We ran r²SCAN with the RPA's correction on Y2Rh2Al (Immm) and found that its average E_f of a set of vacancies after RPA correction is 1.89 eV.
We ran r²SCAN with the RPA's correction on Mo (Im-3m) and found that its average E_f of a set of vacancies after RPA correction is 3.29 eV.
We ran r²SCAN with the RPA's correction on hexagonal CaPd₅ (P6/mmm) and found that its average E_f of a set of vacancies after RPA correction is 1.55 eV.
When hexagonal LaPt₅ (P6/mmm) is calculated with r²SCAN with the RPA's correction, the average E_f of a set of vacancies after RPA correction is 1.37 eV.
We ran r²SCAN with the RPA's correction on trigonal AlGe₂Ir₂ (P-3m1) and found that its average E_f of a set of vacancies after RPA correction is 1.32 eV.
When LiPt3 (Pm-3m) is calculated with r²SCAN with the RPA's correction, the average E_f of a set of vacancies after RPA correction is 1.56 eV.
When B20 CoSi (P213) is calculated with r²SCAN with the RPA's correction, the average E_f of a set of vacancies after RPA correction is 1.07 eV.
We ran r²SCAN with the RPA's correction on hexagonal KPt₅ (P6/mmm) and found that its average E_f of a set of vacancies after RPA correction is 1.27 eV.
When CsCl-type LiAg (Pm-3m) is calculated with r²SCAN with the RPA's correction, the average E_f of a set of vacancies after RPA correction is 0.76 eV.
When MnP-type nickel monosilicide (Pnma) is calculated with r²SCAN with the RPA's correction, the average E_f of a set of vacancies after RPA correction is 1.35 eV.
When B2 AuCd (Pm-3m) is calculated with r²SCAN with the RPA's correction, the average E_f of a set of vacancies after RPA correction is 0.64 eV.
We ran r²SCAN with the RPA's correction on L12 scandium trialuminide and found that its average E_f of a set of vacancies after RPA correction is 1.17 eV.
When tetragonal CuHfSi (I4/mmm) is calculated with r²SCAN with the RPA's correction, the average E_f of a set of vacancies after RPA correction is 2.46 eV.
When L12 Pt₃Sc (Pm-3m) is calculated with r²SCAN with the RPA's correction, the average E_f of a set of vacancies after RPA correction is 2.12 eV.
We ran r²SCAN with the RPA's correction on sudburyite (palladium antimonide) and found that its average E_f of a set of vacancies after RPA correction is 1.14 eV.
We ran r²SCAN with the RPA's correction on L12 Pt3Zn (Pm-3m) and found that its average E_f of a set of vacancies after RPA correction is 1.59 eV.